| Compound | Symmetry | System | Theory | Vacuum work function [eV] |
|---|---|---|---|---|
| Sc6RhAs2 | P-62m | (10-10) surface, 19.0 Å film | HSE06 | 2.78 |
| CaMgYZn | - | (110) film, about 10 Å thick, with Ba for the outermost Ca | vdW-DF3-opt1 | 2.92 |
| Ca₂Au₂Cu (100) surface | Immm, orthorhombic | 8.4 Å film | PBEsol | 3.34 |
| Ca2PtP | Amm2 | (010) surface, 8.6 Å film | r²SCAN+SOC | 2.95 |
| Ca₂Pd₂Bi (010) surface | C2/c, monoclinic | 11.3 Å film | r²SCAN | 3.54 |
| Hf₃AuCu₂Zn₃ (10-10) surface | P-62m, hexagonal | 12.0 Å film | PBEsol | 3.96 |
| SrAgZn₂In (100) surface | Imm2, orthorhombic | 8.7 Å film | HISS | 3.40 |
| Ta2NbSi2 | P4/mbm | (100) surface, 6.7 Å film | LDA | 4.39 |